Q: What does r2SCAN give for a (112̄1)-oriented Ni₄SiB surface (P6̄, No. 174) (ISPIN = 1)?
A: The E_surf is 2.3 J/m^2.

Task: estimate the r2SCAN+U result for LiCo2VO6 (Cmc21).
Answer: mass per unit volume 4.41 g/cm3 and formation energy with respect to competing phases 134 meV atom⁻¹

Task: estimate the r2SCAN result for Ni₂TiHfGe₂ (P4̄m2, No. 115).
Answer: bulk elastic modulus 157 GPa

Q: What does r2SCAN give for Th₂ZnCsSbTe₄ (I4/mcm, No. 140)?
A: The magnetic moment is 0.0 μB/atom.